Simulation summary

With DFT-HSE06, we obtain for a neutral Rh vacancy in Cr2RhN (P-6m2) (36-atom cell, from the pure elements) (remark: doubtful: it includes the strain energy of another functional's geometry) a defect formation energy of 3.50 eV.

Calculations on a Hg(S)⁰ center (next to 4 Zn) in HgZn5S3Se3 (Pm) (24-atom supercell, referenced to the pure elements) with DFT-r2SCAN yield a defect formation energy of 4.37 eV.

Calculations on a V(Se)⁰ center (site 1 of 2) in Cr4SnSe8 (R-3m) (26-atom supercell, referenced to the pure elements) with DFT (LDA) (remark: doubtful: it includes the strain energy of another functional's geometry) yield a defect formation energy of 1.38 eV.

Calculations on a neutral Ag vacancy (site 1 of 3) in BaAg12 (C2/m) (26-atom cell, Ba-rich) with PET-OMAD-S (machine-learned potential) yield a defect formation energy of 0.88 eV.

With MACE-MPA-0 (machine-learned potential), we obtain for a V(Te)⁰ center (site 3 of 5) in a sheet of Bi2Sb2STe5 (20-atom supercell, referenced to the pure elements) a defect formation energy of 1.00 eV.

With r²SCAN+SOC, we obtain for a neutral Hf vacancy (next to 4 Hf and 12 Zn) in ScHf3Zn8 (P3m1) (36-atom cell, from the pure elements) (remark: doubtful: it includes the strain energy of another functional's geometry) a defect formation energy of 1.83 eV.

With SevenNet-l3i5 (machine-learned potential), we obtain for a Sb(Cd)⁰ center in CsKCd2Sb2 (P-3m1) (24-atom supercell, referenced to the pure elements) a defect formation energy of 0.45 eV.

With PET-MAD-S 1.6 (machine-learned potential), we obtain for a Zr(Nb)⁰ center in ZrTiNbN3 (C2/c) (36-atom supercell, referenced to the pure elements) a defect formation energy of -1.59 eV.